DFT results

- 2×1-reconstructed Si(100) with both atoms of each dimer terminated by one H apiece, tricarbonyl(trimethylenemethane)ruthenium adsorbed on a full inhibitor layer of butylphosphonic acid (bound by BuPO3H2 + H* → PC4H10O3* + H2; 5.1 per nm²), 1.18 nm² supercell: optB88-vdW//r²SCAN+rVV10 (remark: not checked against measurements) energy change on adsorption of the intact molecule (negative if bound) -0.61 eV
- bare W(110), (cyclopentadienyl)tris(dimethylamido)hafnium adsorbed on a full inhibitor layer of benzotriazole (bound by benzotriazole → C6H5N3*; 2.0 per nm²), 1.48 nm² cell: rev-vdW-DF2//r²SCAN+rVV10 (remark: not checked against measurements; the adsorbed precursor has a lower state, perhaps behind a barrier) energy change on adsorption of the intact molecule (negative if bound) -1.04 eV
- amorphous Al2O3 with 7.2 OH per nm², carrying the product of MoF6 → MoF5* + F* (with one of the surface's O pulled off it and onto the Mo in the product's settled form, so that the unit has no bond to the surface), H2 adsorbed, 1.11 nm² supercell: ωB97M-V//r²SCAN+rVV10 (remark: not checked against measurements; one patch of a glass that a learned potential made; the precursor's own reaction is doubtful; the slab has a lower form) energy change on adsorption of the intact molecule (negative if bound) -0.12 eV
- bare Cu(111), MoCl5 adsorbed, 0.88 nm² cell: r²SCAN+rVV10 energy change on adsorption of the intact molecule (negative if bound) -3.84 eV
- hydroxylated m-ZrO2(-111) with 4.5 bridging OH/nm², bis(ethylcyclopentadienyl)ruthenium adsorbed on a full inhibitor layer of trimethoxy(propyl)silane (bound by Si(nPr)(OMe)3 + H* → SiC5H13O2* + CH4O; 2.3 per nm²), 1.33 nm² supercell: optB88-vdW//r²SCAN+rVV10 (remark: not checked against measurements; includes a rearrangement of the surface) energy change on adsorption of the intact molecule (negative if bound) -0.82 eV
- amorphous Ta2O5 surface bearing 4.7 OH groups per nm², bis(ethylcyclopentadienyl)ruthenium adsorbed on a full inhibitor layer of aniline (bound by aniline + OH* → C6H6N* + H2O; 3.9 per nm²), less one molecule per cell,, 1.27 nm² supercell: ωB97M-V//r²SCAN+rVV10 (remark: not checked against measurements; crowded by its periodic images; one patch of a glass that a learned potential made; the slab has a lower form) energy change on adsorption of the intact molecule (negative if bound) -0.84 eV
- methylated amorphous SiO2 (a model of SiOCH), with 2.8 Si-CH3 and 1.4 OH per nm², bis(ethylcyclopentadienyl)ruthenium adsorbed, 1.45 nm² cell: HSE06-D3(BJ)//r²SCAN+rVV10 (remark: not checked against measurements; one patch of a glass that a learned potential made; the slab may have a lower form) energy change on adsorption of the intact molecule (negative if bound) -0.97 eV
- clean Ru(0001), isopropoxodimethylaluminium adsorbed on a full inhibitor layer of acetic acid (bound by AcOH → C2H3O2* + ½ H2; 7.6 per nm²), 1.57 nm² supercell: optB88-vdW//r²SCAN+rVV10 (remark: not checked against measurements; the inhibitors move aside, over an unknown barrier) energy change on adsorption of the intact molecule (negative if bound) -1.04 eV
- amorphous MoO3 with 4.1 × 10¹⁴ OH/cm² (model of Mo native oxide), MoCl5 adsorbed on a full inhibitor layer of 3-hexyne (bound by hexyne + H* → C6H11*; 2.7 per nm²), 1.46 nm² supercell: optB88-vdW//r²SCAN+rVV10 (remark: not checked against measurements; one patch of a glass that a learned potential made) energy change on adsorption of the intact molecule (negative if bound) -0.95 eV
- HfO2(-111) (monoclinic, hydroxylated, terminal OH 2.3/nm², bridging OH 2.3/nm²), aniline adsorbed, 1.31 nm² supercell: r²SCAN+rVV10 (remark: not checked against measurements) energy change on adsorption of the intact molecule (negative if bound) -1.69 eV
- bare C54-TiSi2(001), MoO2Cl2 adsorbed on a full inhibitor layer of pyridine (bound by pyridine → C5H4N* + H*; 3.8 per nm²), 1.57 nm² cell: r²SCAN+rVV10 (remark: not checked against measurements; it binds more strongly between the inhibitors; the adsorbed precursor is ionized, so this holds only at about one per cell; the slab has a lower form) energy change on adsorption of the intact molecule (negative if bound) -1.35 eV
- O-precovered Mo(110) (θ = 0.5 ML, threefold hollows, 2×1 structure), (dimethylamino)trimethylsilane adsorbed, 1.12 nm² supercell: rev-vdW-DF2//r²SCAN+rVV10 (remark: not checked against measurements) energy change on adsorption of the intact molecule (negative if bound) -0.72 eV